First-principles data

orthorhombic MgHfTiO5 (space group Cmc2_1)
functional: r2SCAN-L
remark: doubtful: it includes the strain energy of another functional's geometry
energy of mixing ΔE_mix (reference states: MgTi2O5 and MgHf2O5, both in space group Cmcm): 11.22 meV per atom